Task: estimate the r2SCAN+rVV10 result for BiInF<sub>6</sub> (01-12) (space group R-3, no. 148).
Answer: semilocal ionization energy 7.80 eV and semilocal EA 3.02 eV

Q: What does r2SCAN+rVV10 give for Ti<sub>2</sub>Fe<sub>3</sub>Si (010) (space group Immm, no. 71) (atoms: as cut)?
A: The semilocal ionization energy is 4.75 eV and the semilocal EA is 4.37 eV.

Q: What does r2SCAN+rVV10 give for TlIn<sub>2</sub>(BO<sub>3</sub>)<sub>3</sub> (10-14) (space group P-3c1, no. 165)?
A: The semilocal ionization energy is 7.50 eV and the semilocal EA is 5.05 eV.

Q: What does r2SCAN+rVV10 give for Hg(HF)<sub>2</sub>(OH)F (100) (space group P2<sub>1</sub>/m, no. 11)?
A: The semilocal ionization energy is 8.78 eV and the semilocal EA is 5.56 eV.